We ran PBEsol on HSE06 geometries on a boron–scandium defect pair (BC–ScSi) in 4H-SiC (4H polytype, charge -1, spin 1/2, on the hexagonal site of C and the quasi-cubic site of Si, about Cs symmetry, nucleus: C with 4 Si at 1.86 to 1.90 Å, 2.82 Å from the atom with the most spin, mean of 2 alike) and found that its ¹³C isotropic hyperfine parameter a_iso is 20.3 MHz, its dipolar ¹³C hyperfine coupling constant T (A∥ = a_iso + 2T) is 4.51 MHz and its net spin within the atom's Voronoi cell is 0.046 electrons.
We ran HSE06 on In on C's site in C in Fd-3m (charge 0, spin 1/2, about C3v symmetry, nucleus: C with 4 C at 1.52 to 1.54 Å, 3.66 Å from the atom with the most spin, mean of 3 alike) and found that its ¹³C isotropic hyperfine parameter a_iso is 6.68 MHz, its dipolar ¹³C hyperfine coupling constant T (A∥ = a_iso + 2T) is 1.68 MHz, its net spin within the atom's Voronoi cell is 0.011 electrons, its integrated s spin density inside the atomic PAW sphere is 0.001 electrons and its p-orbital spin population in the atom's PAW sphere is 0.007 electrons.